First-principles data

With r2SCAN+D3(BJ)-ATM+SOC, we obtain for the (100) surface plane of Ca₄BiTe₂Br (I4/mmm) (9.4 Å thick) (remark: doubtful: it includes the strain energy of another functional's geometry) a specific surface energy of 0.47 J m⁻².
Calculations on the (11-20) surface plane of Zn₅SSe₃Te (R3m) (8.0 Å thick) with MACE-MPA-0 (machine-learned potential) yield a specific surface energy of 0.25 J m⁻².
Calculations on the (111) surface plane of palladium silver boride (Pd₆Ag₂B) (Fm-3m) (13.9 Å thick) with GGA-PBEsol yield a specific surface energy of 1.42 J m⁻².
Calculations on the (101) surface plane of intermetallic Ta₄W₅ (I4/mmm) (12.1 Å thick) with r2SCAN+SOC (remark: doubtful: it includes the strain energy of another functional's geometry) yield a specific surface energy of 3.56 J m⁻².
Calculations on the (110) surface plane of Ga₂PBi (I-42d) (4.2 Å thick) with WC (remark: doubtful: it includes the strain energy of another functional's geometry) yield a specific surface energy of 0.46 J m⁻².
With GGA-PBEsol, we obtain for the (11-20) surface plane of Ba₂H₃I (P-3m1) (8.9 Å thick) a specific surface energy of 0.41 J m⁻².
Calculations on the (0001) surface of Ta4Mo3 (R-3m) (19.6 Å film) with EAM (force field) yield a specific surface energy of 2.89 J m⁻².
Calculations on the (001) surface plane of PuSi (plutonium monosilicide) (Pnma) (5.6 Å thick) with PET-OMat-S (machine-learned potential) yield a specific surface energy of 1.24 J m⁻².
Calculations on the (111) surface plane of yttrium aluminum oxide (Y₆Al₂O) (Fm-3m) (16.4 Å thick) with HSE06 (remark: doubtful: it includes the strain energy of another functional's geometry) yield a specific surface energy of 1.11 J m⁻².
With PET-OMat-S (machine-learned potential), we obtain for the (110) surface of EuHg (Pm-3m) (8.1 Å film) a specific surface energy of 0.48 J m⁻².
Calculations on the (100) surface plane of intermetallic SrScIn (P4/nmm) (4.9 Å thick) with GGA-PBEsol yield a specific surface energy of 0.85 J m⁻².
Calculations on the (110) surface plane of intermetallic FeRh₂Al₃ (P4/mmm) (8.3 Å thick) with GGA-PBEsol yield a specific surface energy of 2.32 J m⁻².
Calculations on the (100) surface of MgZn2S2Se (Imm2) (7.8 Å film) with GGA-PBEsol yield a specific surface energy of 0.47 J m⁻².
With GGA-PBEsol, we obtain for the (10-11) surface plane of intermetallic Sc₄HfAl₂ (R-3m) (12.3 Å thick) a specific surface energy of 1.54 J m⁻².
Calculations on the (010) surface plane of lanthanum cobalt carbide (LaCoC₂) (Cc) (5.4 Å thick) with MACE-MPA-0 (machine-learned potential) yield a specific surface energy of 1.27 J m⁻².
Calculations on the (100) surface plane of strontium telluride (SrTe₂) (I4/mcm) (6.9 Å thick) with mBEEF (remark: doubtful: it includes the strain energy of another functional's geometry) yield a specific surface energy of 0.33 J m⁻².
With r²SCAN, we obtain for the (001) surface of LaTiO3 (C2/m) (11.7 Å film) a specific surface energy of 1.51 J m⁻².
Calculations on the (11-20) surface of CaPtAl2 (R3m) (10.8 Å film) with HSE06 (remark: doubtful: it includes the strain energy of another functional's geometry) yield a specific surface energy of 1.23 J m⁻².
With r²SCAN, we obtain for the (110) surface plane of intermetallic InAl₅ (P4/mmm) (8.3 Å thick) a specific surface energy of 0.78 J m⁻².
With GGA-PBEsol, we obtain for the (010) surface plane of intermetallic YZr₂Ga (Cmcm) (10.3 Å thick) a specific surface energy of 0.93 J m⁻².
Calculations on the (100) surface of PbHg4Se5 (Imm2) (6.6 Å film) with HISS (remark: doubtful: it includes the strain energy of another functional's geometry) yield a specific surface energy of 0.19 J m⁻².
Calculations on the (110) surface plane of intermetallic Sc₄AgCu (P4/mmm) (9.1 Å thick) with PET-OMat-S (machine-learned potential) yield a specific surface energy of 0.96 J m⁻².
With LDA, we obtain for the (100) surface plane of intermetallic TaNb₈ (I4/mmm) (19.6 Å thick) (remark: doubtful: it includes the strain energy of another functional's geometry) a specific surface energy of 2.78 J m⁻².
Calculations on the (010) surface plane of Ga₅P₃As₂ (Cm) (7.8 Å thick) with HSE06 yield a specific surface energy of 0.75 J m⁻².
With GGA-PBEsol, we obtain for the (100) surface plane of intermetallic MgGa₂Al₂ (I4/mmm) (10.3 Å thick) a specific surface energy of 0.86 J m⁻².
Calculations on the (100) surface plane of beryllium zinc sulfide (BeZn₃S₄) (I-42m) (10.5 Å thick) with GGA-PBEsol yield a specific surface energy of 1.43 J m⁻².
Calculations on the (100) surface plane of lanthanum nickel copper silicide (LaNiCuSi₂) (I-4m2) (8.2 Å thick) with GGA-PBEsol yield a specific surface energy of 1.65 J m⁻².
With PET-OMat-S (machine-learned potential), we obtain for the (010) surface plane of intermetallic CrIrNi (P2₁/m) (10.4 Å thick) a specific surface energy of 2.45 J m⁻².
Calculations on the (11-20) surface plane of intermetallic AgCuZn₂ (R-3m) (5.5 Å thick) with MACE-MPA-0 (machine-learned potential) yield a specific surface energy of 0.86 J m⁻².
Calculations on the (11-20) surface plane of potassium lithium palladium chloride (KLiPdCl₆) (P312) (6.3 Å thick) with PET-OMat-S (machine-learned potential) (remark: doubtful) yield a specific surface energy of 0.13 J m⁻².
With r²SCAN, we obtain for the (110) surface of Ca2AgIn (Fm-3m) (5.3 Å film) a specific surface energy of 0.64 J m⁻².
With mBEEF, we obtain for the (100) surface plane of AcZnPO (P4/nmm) (6.1 Å thick) (remark: doubtful: it includes the strain energy of another functional's geometry) a specific surface energy of 0.90 J m⁻².